First-principles data

DFT (PBEsol) run on rock-salt-structured MgO with Mg-site Be substitution (4 in 16 f.u.), one quasi-random cell, (111) film clamped to the lattice of VN, space group P1, pseudocubic axes a ≤ b ≤ c, single domain at 0 K and fixed strain (remark: the same calculation in r2SCAN+rVV10 missed its lab check; for one orientation of the dopants; r2SCAN+rVV10 misses the rise in permittivity seen in real (Be,Mg)O films) finished: lowest principal static dielectric constant = 8.85, second-largest eigenvalue of the total (electronic + ionic) dielectric tensor = 10.5, largest principal component of the total (electronic + ionic) static dielectric tensor = 11.1
ωB97M(2)//PBE0-D3(BJ) run on the gas-phase reaction Rh(acac)3 + H2 → RhH(acac)2 + Hacac, acac: acetylacetonato (remark: not checked against measurements) finished: heat of reaction at 298 K (ΔH, negative if exothermic) = 76.1 kJ mol⁻¹
RPBE on rescaled r2SCAN geometries (VASP) run on elemental silver in Fm-3m, substitutional Ca on the Ag site at the (111) intrinsic stacking fault (remark: not checked against measurements) finished: E_seg at the site nearest the fault plane, negative for binding = -0.022 eV
r2SCAN+rVV10 run on P21/c-phase ZrO2 with 6.25% of cation sites Al, 6.25% of cation sites Gd and 3.12% of O sites vacant to compensate charge, fully relaxed Zr28Al2Gd2O62 supercell, one special quasi-random structure finished: average clamped static dielectric constant = 19.7, smallest principal static relative permittivity, strain-clamped = 17.3, intermediate principal value of the clamped static dielectric tensor = 20.3, maximum principal static dielectric constant, strain-clamped = 21.4
r2SCAN+rVV10 run on I-covered Ti(0001) (0.8 I atoms per nm² on the terrace), etch step *TiI2 + *I → TiI3(g) (the Ti is an adatom, and takes I from the terrace), lateral cell area of 1.19 nm² (remark: not checked against measurements; r2SCAN+rVV10's magnetism here may be an artefact) finished: energy of reaction to the adsorbed products, desorption energy not included = 0.08 eV
scalar-relativistic LDA run on O + W system (two neutral atoms in free space), lowest-lying state found, measured from the free-atom dissociation limit (remark: not checked against measurements; lacks spin-orbit coupling, which matters here) finished: interaction energy at a separation of 1.4 Å = -6.083 eV, interaction energy at a separation of 1.5 Å = -8.301 eV
r2SCAN with half a core hole run on InGaZnO4 quenched into the amorphous state at 3 K ps⁻¹, O atom (neighbours Ga at 1.94 Å (which has 5 O), In at 2.16 Å (5 O), In at 2.16 Å (6 O), Ga at 2.31 Å (5 O)), pristine, quenched model 1, 1 eV broadening, energies calibrated against the measured ZnO peak (remark: not checked against measurements; a learned potential made the glass) finished: O K-edge σ_abs at peak 1 of 3 = 0.79 Mb, X-ray absorption cross-section σ at the 2nd of 3 O K-edge peaks = 1.33 Mb, absolute height of the 3rd of 3 oxygen K-edge absorption peaks = 0.42 Mb
PBE0-D3(BJ)/SMD//B3LYP-D4 with no outer waters run on aqueous conversion of [VOF2(H2O)3]⁺ (distorted octahedral, singlet) to [VOF2(H2O)2]⁺ (square pyramidal, singlet), water in the balanced reaction taken as liquid (remark: not checked against measurements) finished: standard free energy change ΔG° at 25 °C = 7.3 kJ mol⁻¹
DFT (r2SCAN) run on aluminum arsenide, rhodium-for-aluminum substitution (remark: this charge state isn't settled) finished: rhodium Bader net charge at a total defect charge of 0 = -0.06 e, rhodium Bader net charge at a total defect charge of -1 = 0.03 e
LAK on r2SCAN geometries run on a-InGaZnO (In:Ga:Zn = 1:4:1), O atom (bonded to 1 In and 2 Ga at 1.83 to 2.27 Å), quenched structure 1, no defects (remark: such values missed their lab check; a learned potential made the glass) finished: ¹⁷O quadrupolar coupling constant C_Q = 4.72 MHz
r2SCAN+rVV10 run on ZrO2:(Al,F) in the polar Pca2₁ phase, 3.12% cation-site Al and 1.56% anion-site F, fully relaxed, one Zr31AlO63F SQS, uniform switching through the tetragonal P4_2/nmc structure finished: anion switching displacement relative to the cations (mean) = 0.538 Å, average dynamical charge per anion along the switching path = -1.93 e
DFT (r2SCAN) run on tantalum mononitride in P-6m2, WC prototype, tensile loading in the [2-1-10] direction at a fixed negative pressure of magnitude 2 GPa, other stresses relaxed, stress and strain referenced to the hydrostatic state (remark: not checked against measurements) finished: tensile σ_ideal (first true-stress peak) = 66.1 GPa, engineering strain at the peak of the tensile stress–strain curve = 25 %
DD-PBE0 on HSE06 geometries run on carbon in Fd-3m, nitrogen–vacancy centre (N_C–V_C), charge -2, spin 1/2, about Cs symmetry, nucleus: C with 4 C at 1.53 to 1.55 Å, 2.45 Å from the atom with the most spin, mean of 2 alike, the higher in isotropic coupling's size of 2 such finished: A_iso(¹³C) = 21.2 MHz, anisotropic ¹³C HFC A_aniso (A∥ = A_iso + 2A_aniso) = 2.54 MHz, atomic spin population (Voronoi partitioning) = 0.020 electrons
a collision-limit estimate on r2SCAN-D4//PBE0-D3(BJ) run on the gas-phase reaction HfF(NMe2)3 → HfF(NMe2)2 + NMe2 (remark: not checked against measurements) finished: log10 of the upper-bound first-order rate constant (s⁻¹) in the high-pressure limit at 200 °C = -20.2, log10 of the upper-bound first-order rate constant (s⁻¹) in the high-pressure limit at 300 °C = -13.2, log10 of the upper-bound first-order rate constant (s⁻¹) in the high-pressure limit at 400 °C = -8.3
DFT (r2SCAN) run on Ti at the Σ13 (431)[-111] symmetric tilt grain boundary in fcc Cu, one solute atom per 0.98 nm² (remark: only its sign was checked against measurements) finished: effect of solute on work of separation, per solute atom, Rice-Wang (positive = cohesion-enhancing, negative = embrittling), ground-state solute site on either fracture surface = 0.28 eV, change in work of separation per area, solute in the most favourable surface site on either side of the fracture = 0.05 J m⁻²
harmonic transition-state theory on optB88-vdW//rev-vdW-DF2 run on elementary step CH2C(CH2)NH2* → CH2C(CH)NH2* + H* on β-Mo2N(001) (Mo/N termination) (remark: the same calculation in rev-vdW-DF2 missed its lab check on barriers; the program warned about an electronic state) finished: log10 of the forward rate coefficient in s⁻¹ at 200 °C = 7.9, log10 of the forward rate coefficient in s⁻¹ at 300 °C = 8.7, log10 of the forward rate coefficient in s⁻¹ at 400 °C = 9.3, common logarithm of the rate constant of the back reaction in s⁻¹ per site, at 300 °C and unit coverages = 6.3
HSE06 ΔSCF run on Si(001)–SiO2 interface model 3, O atom (bonded to 2 Si at 1.60 Å with an angle of 156°; 2.9 Å from the defect's centre; 4.6 Å into the amorphous SiO2 from the interface) at an O dangling bond (backed by one Si) with F in place of the O (charge 0; 5.4 Å into the amorphous SiO2 from the interface) in a stack (remark: atoms' shifts narrowly missed their lab check; one small model of the interface) finished: O 1s CLS vs. the same atom with the defect absent = -0.37 eV
rev-vdW-DF2 run on adsorbed SiClCH2CHCH2 on the Si-terminated (011) facet of IrSi (axes chosen so that b < a < c) finished: shortest C-Ir distance (adsorbate C, surface Ir) = 2.18 Å, shortest C-Si distance (adsorbate C, surface Si) = 1.91 Å, shortest Si-Ir distance (adsorbate Si, surface Ir) = 2.34 Å, max. C-C bond length (adsorbate) = 1.53 Å, adsorbate C–Si bond length = 1.90 Å, adsorbate Si–Cl bond length = 2.11 Å
r2SCAN+rVV10 run on amorphous SiO2 with 4.1 OH per nm², etch step (*O)2SiF2 + COF2(g) → (*O)SiF3 + *OCOF (COF2 breaking the Si-O back bond; once the site has reacted with 1 HF), at the Si that starts bonded to F at 1.57, F at 1.58, O at 1.59 and O at 1.61 Å, whose 1.61 Å bond breaks, 1.45 nm² cell (remark: one patch of a glass that a learned potential made; one site of one small amorphous model; the surface is metastable, as it has a lower form) finished: vacuum-referenced highest occupied eigenvalue of the slab prior to the step = -8.03 eV, LUMO level of the slab before the etch step (E_vac = 0) = -1.70 eV, change in outward dipole moment per cell from the initial surface to the transition state = -0.45 e Å
r2SCAN-D4/SMD//B3LYP-D4 run on Si–N bond cleavage by aqueous HF2⁻ in the silicon nitride cluster model Si(NH2)2(OH)-NHSiH3, 3 added explicit waters, c(etchant) = 1 mol/L, along the associative path (remark: this method missed its lab check; the change with temperature is unreliable; probably overstates the barrier, as another protonated group would leave first; ωB97M-V's Si-N barriers are far below those from measured etch rates) finished: common logarithm of the transition-state theory (TST) rate per bond per second in 1 molar etchant at 80 °C = 1.9
r2SCAN+rVV10 run on Ir(111) clean surface, reaction GaMe3 → GaMe2* + Me* (dissociative adsorption), 1.02 nm² slab cell finished: zero-point energy correction to the reaction energy from the separated reactants to the product = 0.04 eV
RPBE ΔSCF on r2SCAN+rVV10 geometries run on Ru(0001) slab with an ordered (2×2) overlayer of O adatoms in threefold hcp positions (¼ monolayer), B atom (bonded to 3 F, and to O of the surface) of intact adsorbed BF3, surface concentration Γ = 0.99 nm⁻² (remark: not checked against measurements) finished: boron 1s core-electron binding energy shift (ΔCEBE) from B bonded to 3 F in gaseous BF3, after addition of the work function of the surface without adsorbate = -4.41 eV
LAK run on interstitial O in a stack of amorphous SiO2 between TaN(001) electrodes with 4.0 more O per nm², 2.1 Å from the electrode's outer plane at interface 2, 8.0×10¹³ per cm² (remark: one site in one model) finished: number of electrons donated to the metal gate by the defect, Bader partitioning = -0.84, Bader effective charge of the O atom (negative = electrons gained) = -0.97 e
ωB97M(2)//PBE0-D3(BJ) run on gas-phase reaction Ti(tBu)Cl3 → TiCl3 + tBu finished: DH_298 (bond dissociation enthalpy) = 202.7 kJ mol⁻¹
r2SCAN+rVV10 run on β-Si3N4(0001) with 6.0 OH and 6.0 NH per nm², carrying the product of O-H* + MoO2Br2 → O-MoO2Br* + HBr, reaction MoO2Br* + H2 → MoHOBr(OH)*, 1.50 nm² cell (remark: the reference surface relaxed to a lower form; the slab has a lower form) finished: QTAIM charge of the reacting Mo atom at the transition state = 2.51 e, QTAIM charge of the reacting O atom at the transition state = -0.92 e
PBE0-D3(BJ)/SMD//B3LYP-D4 with 12 explicit outer waters run on aqueous half-reaction [Co(C2H3O2)(H2O)5]²⁺ + e⁻ ⇌ [Co(C2H3O2)(H2O)5]⁺, ligand, in any protonation state: acetate (remark: the method's mean absolute error on like measurements is 0.19 V) finished: standard reduction potential vs. SHE = 1.93 V
DD-PBE0 on HSE06 geometries run on 4H-silicon carbide, chromium-for-silicon substitution, 4H polytype, charge 0, spin 1, on the quasi-cubic site of Si, about C3v symmetry, nucleus: Cr with 4 C at 1.94 to 1.97 Å, part of the defect and with the most spin finished: atomic spin population (Voronoi partitioning) = 2.121 electrons
transition-state theory on rev-vdW-DF2//r2SCAN+rVV10 run on clean Mo(110) surface, bis(tert-butylimido)bis(dimethylamido)molybdenum adsorbed on a full inhibitor layer of acetylacetone (enol) (bound by Hacac → C5H7O2* + ½ H2; 3.3 per nm²), less one molecule per cell,, 1.54 nm² surface unit cell, gas-phase pressure of 10 Pa (remark: not checked against measurements; with estimated vibrations) finished: log10(θ) at adsorption-desorption equilibrium for the intact molecule, 250 °C, reactions ignored = -9.2
PBEsol (partly with r2SCAN force constants) + T-matrix and Boltzmann transport run on zinc-blende GaAs in F-43m, Sr on Ga's site, charge -1, Sr relaxed off the site, no free-carrier scattering, 1e20 defects/cm³ (remark: the same calculation in r2SCAN missed its lab check on dopants that give free carriers; from a small supercell, whose images affect the defect strongly; rough, as an atom is too loosely held to be harmonic) finished: lattice thermal conductivity at 300 K with defect scattering from the mass difference only = 34.9 W/(m·K)
PBEsol on r2SCAN geometries run on titanium tantalum nitride (TiTaN2) in I4_1/amd, aluminum-for-nitrogen substitution, atomically ordered alloy (remark: not checked against measurements) finished: defect formation energy of dissolved Al, chemical potentials set by bulk Al and N2 = 8.52 eV
DFT (r2SCAN) run on tetragonal (P42/nmc) Hf0.5Zr0.5O2 with Y on 9.38% of the cation sites and P on 9.38% of the cation sites, stress-free, one quasi-random Hf13Zr13Y3P3O64 cell (remark: the same calculation in r2SCAN+rVV10 missed its lab check; the tetragonal cell is distorted, and is tetragonal only on average) finished: average clamped static dielectric constant = 34.2, smallest principal static relative permittivity, strain-clamped = 24.2, intermediate principal value of the clamped static dielectric tensor = 30.9, maximum principal static dielectric constant, strain-clamped = 47.6
rev-vdW-DF2 run on an adlayer of CH3CH(CH3)O on N/Ti-terminated TiN(100), 1.07 nm² cell (remark: lies above a mixture of thinner and denser layers in rev-vdW-DF2) finished: eΦ at an adsorbate coverage of 1.9 per nm² = 3.20 eV, average Bader charge per adsorbate at a coverage of 1.9 nm⁻² = -0.57 e, eΦ at an adsorbate coverage of 2.8 per nm² = 3.28 eV, average Bader charge per adsorbate at a coverage of 2.8 nm⁻² = -0.57 e